compound; space group; method; remark; d_avg (P site to first-shell neighbours) [Å]
AlBP2; P3m1; r2SCAN; doubtful: the result may have an error that comes from the set-up or the analysis; 2.162